Compound; Symmetry; Case; Functional; Remark; Result
monoclinic Ag2InGaGeO6; C2, monoclinic; -; HSE06; -; calculated band gap 2.18 eV
rhombohedral Cu3Al4(11-20) surface; R3m, rhombohedral; 6.8 Å thin film; SCAN+rVV10; doubtful: it includes the strain energy of another functional's geometry; surface energy 1.40 J/m²
tetragonal Rb2PdH2; I4/mmm, tetragonal; -; AM05; -; volume 23.8 Å³ per atom
hexagonal Sr3Ca2Al5Sn; P-6m2, hexagonal; Cd dopant on a Ca site (Cd_{Ca}), x_Cd = 25%; AM05; -; density of states within about 0.4 eV of the Fermi level 0.460 states/eV per atom
tetragonal Sc5Ag4Zn(110) surface; P4/mmm, tetragonal; 7.2 Å thin film; r2SCAN+D3(BJ); -; density of states within about 0.2 eV of the Fermi level 1.035 states/eV per atom
monoclinic ZnSnGe2O7; C2, monoclinic; neutral Zn-on-Ge antisite (Zn_{Ge}), 33 atoms per supercell; r2SCAN+D3(BJ); -; calculated gap between filled and empty levels 0.474 eV
hexagonal Sc2S; P6_3mc, hexagonal; neutral Sc vacancy defect (v_{Sc}) (site 1 of 2), 24 atoms per supercell; PBEsol; -; density of states within about 0.4 eV of the Fermi level 0.888 states/eV per atom
monoclinic Al5GaSe6; Cm, monoclinic; -; rVV10; doubtful: it relaxed to a cell whose proportions differ from the given one's by over 8%; formation energy -0.70 eV per atom
trigonal TaNbN2; P3m1, trigonal; Ti dopant on a Nb site (Ti_{Nb}) (site 4 of 4), x_Ti = 25%; HISS; -; density of states within about 0.4 eV of the Fermi level 0.152 states/eV per atom
orthorhombic Ir6CoGa5; Immm, orthorhombic; neutral Ir vacancy defect (v_{Ir}) (8-fold site), 24-atom cell, μi = μi(pure element); PBEsol; -; formation energy 0.43 eV
orthorhombic TaMo(001) surface; Pmmm, orthorhombic; 11.4 Å thin film; BEEF-vdW; -; work function 4.90 eV
lacunar spinel Ti4GaS8(001) surface; -; 4.9 Å thin film; LDA; doubtful: it includes the strain energy of another functional's geometry; surface energy 0.59 J/m²